DFT results

formula  case  functional  remark  result
H-doped α-Ga2O3 (R-3c) with 2.08% of the O sites substituted (1.3×10²¹ cm⁻³)  periodic dopants in charge state q = 0, undoped lattice parameters from r2SCAN, w/o SOC  TASK on r2SCAN geometries  not checked against measurements  unfolded-band spectral weight at kF 52 %; H-derived fraction of the band at the Fermi level EF 0.8 %; fraction of the band on the replaced host atom prior to doping, at the Fermi surface 1.0 %
Mn diffusion along the coincidence interface of Cu(111) with C-terminated 3C-SiC(-1-1-1)  coincidence-site match of 13:9 surface cells, θ = 13.9°, SiC strain -1.4%, -1.4%  RPBE  the same calculation in r2SCAN missed its lab check; an idealized interface  Ea along [-101], with any defect formation energy included 1.02 eV; Ea along [1-21], with any defect formation energy included 1.02 eV; change in diffusion activation energy from bulk to boundary (direction of lowest activation energy) -0.63 eV; Qgb,min − Q_bulk + E_seg -1.24 eV
pristine monoclinic ZrO2(001)  etch step HF(g) → F (on 1 Zr) + H (on 1 O), with the surface's Zr-O formed, and Zr-O parted (HF splitting its H-F bond, starting over Zr and O), cell area 1.07 nm²  r2SCAN+rVV10  the surface is metastable, as it has a lower form; charges from the smooth valence density  net charge of the gas-derived atoms from Bader analysis of the adsorbed product state -0.07 e
gas-phase dissociation ScH(iPr)2⁺ → Sc(iPr)2 + H⁺  -  ωB97M-V//ωB97X-D3(BJ)  not checked against measurements  dissociation energy at 0 K 9.77 eV